Computed values

gas-phase ion-pair formation e⁻ + iBu → Me2C=CH2⁺ + H⁻ + e⁻, parent molecule: isobutyl radical | r2SCAN-D4//ωB97X-D3(BJ) (remark: not checked against measurements) | 0 K thermochemical limit for the reaction 9.50 eV
gas-phase dissociative electron attachment e⁻ + Pt(MeCp)Me3 → Pt(MeCp)Me2⁻ + CH3 | r2SCAN-D4//ωB97X-D3(BJ) (remark: not checked against measurements) | 0 K thermochemical limit for the reaction 0.55 eV
gas-phase dissociative electron attachment e⁻ + SiH2(SMe2) → SiH(SMe2) + H⁻ | ωB97M-V//ωB97X-D3(BJ) (remark: not checked against measurements) | 0 K thermochemical limit for the reaction 2.54 eV
ionizing collision of an electron with a free TaCl2Br molecule producing TaCl2 + Br⁺ + 2e | PBE0-D3(BJ)//ωB97X-D3(BJ) (remark: not checked against measurements; a ground state's spin is unsure) | 0 K thermochemical limit for the reaction 15.81 eV
gas-phase dissociative electron attachment e⁻ + WO2(OMe) → WO(OMe) + O⁻ | PBE0-D3(BJ)//ωB97X-D3(BJ) (remark: not checked against measurements) | 0 K thermochemical limit for the reaction 5.69 eV
the gas-phase dissociative electron attachment e⁻ + RhH(CO)2 → RhH(CO)⁻ + CO | B2GP-PLYP-D3(BJ)//ωB97X-D3(BJ) (remark: not checked against measurements) | 0 K thermochemical limit for the reaction 0.37 eV
the gas-phase dissociative electron attachment e⁻ + CCl2 → CCl + Cl⁻ | r2SCAN-D4//ωB97X-D3(BJ) (remark: not checked against measurements) | 0 K thermochemical limit for the reaction -0.22 eV
dissociative electron attachment to gas-phase ZrF2(OH) yielding F⁻ and ZrF(OH) | CCSD(T)//ωB97X-D3(BJ) (remark: not checked against measurements; a ground state's spin is unsure) | 0 K thermochemical limit for the reaction 3.65 eV
gas-phase ion-pair formation e⁻ + GaMe2(SiMe3) → GaMe(SiMe3)⁺ + CH3⁻ + e⁻ | PBE0-D3(BJ)//ωB97X-D3(BJ) (remark: not checked against measurements) | 0 K thermochemical limit for the reaction 8.53 eV
dissociative electron attachment to gas-phase PtF3 yielding F⁻ and PtF2 | ωB97M-V//ωB97X-D3(BJ) (remark: not checked against measurements) | 0 K thermochemical limit for the reaction -1.05 eV
gas-phase ion-pair formation e⁻ + Ti(NEtMe)3 → Ti(NEtMe)2⁺ (rearranged) + NEtMe⁻ + e⁻ | PBE0-D3(BJ)//ωB97X-D3(BJ) (remark: not checked against measurements) | 0 K thermochemical limit for the reaction 8.12 eV
gas-phase DEA channel Si(NH3) + e⁻ → Si⁻ + NH3 | CCSD(T)//ωB97X-D3(BJ) (remark: not checked against measurements) | 0 K thermochemical limit for the reaction -0.49 eV
dissociative electron attachment to gas-phase RuO(OH)2 producing RuO(OH)⁻ and OH | B2GP-PLYP-D3(BJ)//ωB97X-D3(BJ) (remark: not checked against measurements; a ground state's spin is unsure) | 0 K thermochemical limit for the reaction 1.74 eV
gas-phase dissociative ionization e⁻ + EtCOMe → CH3CH2CO + CH3⁺ + 2 e⁻, parent molecule: 2-butanone | B2GP-PLYP-D3(BJ)//ωB97X-D3(BJ) (remark: this method's mean absolute error is over its lab check's limit) | 0 K thermochemical limit for the reaction 13.24 eV
the gas-phase dissociative ionization e⁻ + ZrCl3(OAc) → ZrCl3⁺ + OAc + 2 e⁻ | ωB97M-V//ωB97X-D3(BJ) (remark: not checked against measurements) | 0 K thermochemical limit for the reaction 13.25 eV
ionizing collision of an electron with a free SiHBr2 molecule producing SiHBr + Br⁺ + 2e | CCSD(T)//ωB97X-D3(BJ) (remark: not checked against measurements) | 0 K thermochemical limit for the reaction 14.24 eV
dissociative electron attachment to gas-phase SbH2(SH) producing SbH2⁻ and SH | CCSD(T)//ωB97X-D3(BJ) (remark: not checked against measurements) | 0 K thermochemical limit for the reaction 1.13 eV
electron attachment to an isolated SiH(NH2) molecule with dissociation into neutral SiH and the NH2⁻ anion | PBE0-D3(BJ)//ωB97X-D3(BJ) (remark: not checked against measurements) | 0 K thermochemical limit for the reaction 3.86 eV
gas-phase dissociative ionization e⁻ + SiCl4(NHMe2) → SiCl3(NHMe2)⁺ + Cl + 2 e⁻ | ωB97M-V//ωB97X-D3(BJ) (remark: not checked against measurements) | 0 K thermochemical limit for the reaction 9.18 eV
gas-phase dissociative ionization e⁻ + RhCp(C2H4) → Rh(C2H4)⁺ + Cp + 2 e⁻ | ωB97M-V//ωB97X-D3(BJ) (remark: not checked against measurements) | 0 K thermochemical limit for the reaction 10.15 eV
dissociative electron ionisation of isolated HOCO (products: CO, OH⁺, 2 e⁻), parent molecule: hydroxyformyl radical | r2SCAN-D4//ωB97X-D3(BJ) (remark: not checked against measurements) | 0 K thermochemical limit for the reaction 14.41 eV
gas-phase ion-pair formation e⁻ + Mo(NtBu)2 → Mo(NtBu)⁻ + NtBu⁺ (rearranged) + e⁻ | ωB97M-V//ωB97X-D3(BJ) (remark: not checked against measurements; a ground state's spin is unsure) | 0 K thermochemical limit for the reaction 9.75 eV
dissociative electron attachment to gas-phase ZrCl3(NH2) yielding Cl⁻ and ZrCl2(NH2) | B2GP-PLYP-D3(BJ)//ωB97X-D3(BJ) (remark: not checked against measurements) | 0 K thermochemical limit for the reaction 1.49 eV
gas-phase dissociative ionization e⁻ + SiCl3(NEt2) → SiCl3⁺ + NEt2 + 2 e⁻ | B2GP-PLYP-D3(BJ)//ωB97X-D3(BJ) (remark: not checked against measurements) | 0 K thermochemical limit for the reaction 12.01 eV